Computed values

- Ag2CuAl2 in R-3m, #166, (10-11) surface, 7.4 Å film: HSE06 calculated bandgap 0.00 eV
- BaCaSn in Pnma, (001) surface, 19.1 Å film: optPBE-vdW electron affinity χ 2.39 eV
- Ba2Pd4AuGe3 in P-4m2, #115, zinc-on-gold substitution (ZnAu), 1 in 4: r2SCAN substitutional energy -0.32 eV
- Nb2Rh5Pt5 in C2/m, #12, (100) surface, 15.6 Å film: r2SCAN workfunction 4.57 eV
- Y2CoAl4Ge2 in I4/mmm, #139: SevenNet-0 (machine-learned potential) single-crystal elastic constant C44 18.23 GPa, VRH Poisson's ratio 0.365, longitudinal wave velocity of the polycrystalline aggregate 4.979 km s⁻¹, speed of sound (shear waves, polycrystal) 2.294 km s⁻¹, Debye temperature from elastic constants 290.8 K
- CoPt in P-3m1, #164, (10-10) surface, 9.2 Å film: HSE06 (remark: doubtful: the cells may differ in a second way, such as a distortion that only some of them made, so their differences needn't come from the stated change) workfunction 5.17 eV
- In4P3As in Pm, #6: HSE06 calculated widest DOS gap near the Fermi level E_F 1.125 eV, calculated energy separation between the highest filled and lowest empty states 1.125 eV
- Y4Au4SiGe3 in Cm: r²SCAN+SOC (remark: doubtful: it includes the strain energy of another functional's geometry) excess enthalpy over a mechanical mixture of P63mc YAuSi and P63mc YAuGe 4.365 meV/atom
- Ca6Sn2NF in I4/mmm, #139, germanium-on-tin substitution (GeSn), 1 in 6: r2SCAN cell length a 6.890 angstrom, lattice constant c 9.742 angstrom, mean dopant–neighbour distance over the 12 closest atoms 3.420 angstrom, volume change per atom -1.148 %
- InGa3Al4N8 in P1, #1, neutral indium self-interstitial (In_i), 32-atom cell: PBEsol calculated energy separation between the highest filled and lowest empty states 0.000 eV
- Mg2AgAlS4 in I-42m, #121, (100) surface, 14.2 Å film: HSE06 mean nearest-neighbour distance 2.312 angstrom, extent of the slab's atomic coordinates along the surface normal 14.41 angstrom, separation of the closest pair of atoms 2.175 angstrom
- Ga6N2P3As in P3m1, neutral As vacancy, 48-atom cell, from the pure elements: PBEsol (remark: doubtful) ΔE_f 1.97 eV